At the GGA-PBEsol level, P substituting for N in Ti4C3N (Pm-3m) (1 in 4) shows a density of states N(E) averaged over approximately EF ± 0.4 eV of 0.268 states/eV per atom.

At the GGA-PBEsol level, La₂NiAl₄Ge₂ (I4/mmm) (remark: doubtful: it relaxed to a cell whose proportions differ from the given one's by over 8%) shows a density of states N(E) averaged over approximately EF ± 0.4 eV of 0.450 states/eV per atom.

According to GGA-PBEsol, a neutral Co vacancy (site 1 of 2) in Co2NiCu (I-4m2) (32-atom cell) has a density of states N(E) averaged over approximately EF ± 0.4 eV of 1.142 states/eV per atom, a spin polarization P close to the Fermi level of -67.15 %, a total spin moment ms of the cell of 29.37 μB and a largest atomic spin magnetic moment of 1.744 μB.

According to r²SCAN, In substituting for Al (next to 12 Al) in Cu2Al5 (R-3m) (1 in 35) has a density of states N(E) averaged over approximately EF ± 0.4 eV of 0.330 states/eV per atom.

At the AM05 level, Ag replacing Li in LiPd₂ (Fd3̄m) (on 1 of 8 sublattice sites) shows a density of states N(E) averaged over approximately EF ± 0.4 eV of 0.479 states/eV per atom.

At the HSE level, Mn substituting for Ir in SrRu2IrGa4 (R-3m) (1 in 4) shows a density of states N(E) averaged over approximately EF ± 0.4 eV of 0.374 states/eV per atom, a spin polarization P close to the Fermi level of -4.93 % and a largest atomic spin magnetic moment of 4.060 μB.

According to r²SCAN, Au replacing Pd (site 2 of 2) in NaPd₃Ge₂ (Imma) (on 1 of 18 sublattice sites) has a density of states N(E) averaged over approximately EF ± 0.4 eV of 0.232 states/eV per atom.

At the GFN1-xTB (tight binding) level, a neutral H interstitial in NbMoS2Se2 (Pmm2) (24-atom cell) shows a density of states N(E) averaged over approximately EF ± 0.4 eV of 0.686 states/eV per atom.

At the GGA-PBEsol level, Sc2Sn (P4/nmm) shows a density of states N(E) averaged over approximately EF ± 0.4 eV of 0.966 states/eV per atom.

At the optB88-vdW level, epsilon-dititanium nitride (P4₂/mnm) shows a density of states N(E) averaged over approximately EF ± 0.4 eV of 0.533 states/eV per atom.

At the optB88-vdW level, Hf2NiP (P21/m) shows a density of states N(E) averaged over approximately EF ± 0.4 eV of 0.660 states/eV per atom.

At the optB86b-vdW level, a neutral Au monovacancy in ScNi₄Au (F4̄3m) (24-site supercell) shows a density of states N(E) averaged over approximately EF ± 0.4 eV of 1.083 states/eV per atom.

At the HSE level, Co replacing Ni (12-fold site) in LaNi₆Cu₆ (C2/m) (on 1 of 12 sublattice sites) shows a density of states N(E) averaged over approximately EF ± 0.4 eV of 0.265 states/eV per atom, a spin polarization P close to the Fermi level of -1.31 % and a largest atomic spin magnetic moment of 1.882 μB.

At the GGA-PBEsol level, neutral Al on the Ir site in SrTaIr₂Al (I4̄m2) (25-site supercell) shows a density of states N(E) averaged over approximately EF ± 0.4 eV of 0.715 states/eV per atom.

At the GGA-PBEsol level, a neutral O monovacancy in RaPtBiO₆ (P312) (27-site supercell) (remark: doubtful: the cell isn't fully relaxed) shows a density of states N(E) averaged over approximately EF ± 0.4 eV of 0.508 states/eV per atom.

At the BLYP level, W replacing Ti in ScTi₂Fe₃ (P4/mmm) (on 1 of 8 sublattice sites) shows a density of states N(E) averaged over approximately EF ± 0.4 eV of 0.458 states/eV per atom.

According to vdW-DF-C09, Ta₁₁TiAl₃C₉ (Cm) (long dopant–dopant distance) has a density of states N(E) averaged over approximately EF ± 0.4 eV of 0.277 states/eV per atom.

At the r²SCAN level, a neutral O interstitial in TbRuGa3 (Pm-3m) (30-atom cell) shows a density of states N(E) averaged over approximately EF ± 0.4 eV of 0.469 states/eV per atom, a spin polarization P close to the Fermi level of -20.03 %, a total spin moment ms of the cell of 36.14 μB and a largest atomic spin magnetic moment of 5.881 μB.

According to LDA, V₄ZnGeC₂ (P6̄m2) has a density of states N(E) averaged over approximately EF ± 0.4 eV of 0.657 states/eV per atom.

According to rev-vdW-DF2, a neutral Mo vacancy in ZrTiMoPd (F-43m) (32-atom cell) has a density of states N(E) averaged over approximately EF ± 0.4 eV of 0.736 states/eV per atom.

At the HSE level, Bi replacing Si in Mg₂Pd₃Si (R3̄m) (on 1 of 4 sublattice sites) shows a density of states N(E) averaged over approximately EF ± 0.4 eV of 0.230 states/eV per atom.

According to LDA, Pb replacing Al in LaYAgAl (P4mm) (on 1 of 8 sublattice sites) has a density of states N(E) averaged over approximately EF ± 0.4 eV of 0.730 states/eV per atom.

At the GGA-PBEsol level, B2 PdAl (Pm3̄m) (remark: doubtful) shows a density of states N(E) averaged over approximately EF ± 0.4 eV of 0.339 states/eV per atom.

According to rSCAN, tungsten triselenide (Cmcm) has a density of states N(E) averaged over approximately EF ± 0.4 eV of 0.414 states/eV per atom.

According to r²SCAN, a neutral Al monovacancy (12-fold site) in NbCoAl₅ (P4/mmm) (28-site supercell) has a density of states N(E) averaged over approximately EF ± 0.4 eV of 0.377 states/eV per atom.

At the HSE level, Ge replacing Ga in Ti₄GaN₂ (Cmcm) (on 1 of 6 sublattice sites) shows a density of states N(E) averaged over approximately EF ± 0.4 eV of 0.330 states/eV per atom.

According to r²SCAN, ScFe₄Ga (F4̄3m) has a density of states N(E) averaged over approximately EF ± 0.4 eV of 0.773 states/eV per atom, a spin polarization P close to the Fermi level of -35.64 % and a largest atomic spin magnetic moment of 2.552 μB.

At the WC level, AlB2-type niobium diboride (P6/mmm) shows a density of states N(E) averaged over approximately EF ± 0.4 eV of 0.335 states/eV per atom.

At the GGA-PBEsol level, Ir replacing Co (next to 9 Co and 3 Cu) in Co₃Ni₃Cu₄ (P3m1) (11.1% Ir doping) shows a density of states N(E) averaged over approximately EF ± 0.4 eV of 0.894 states/eV per atom, a spin polarization P close to the Fermi level of -37.12 %, a total spin moment ms of the cell of 16.67 μB and a largest atomic spin magnetic moment of 1.718 μB.

According to r²SCAN, a neutral Al vacancy (site 1 of 3) in AgAl6 (I4/mmm) (35-atom cell) (remark: doubtful) has a density of states N(E) averaged over approximately EF ± 0.4 eV of 0.307 states/eV per atom.

According to BEEF-vdW, Zr3RuFe2 (P4/mmm) has a density of states N(E) averaged over approximately EF ± 0.4 eV of 0.537 states/eV per atom, a spin polarization P close to the Fermi level of 23.68 % and a largest atomic spin magnetic moment of 0.383 μB.

According to rev-vdW-DF2, ZrPd₆Ga (P4/mmm) has a density of states N(E) averaged over approximately EF ± 0.4 eV of 0.460 states/eV per atom.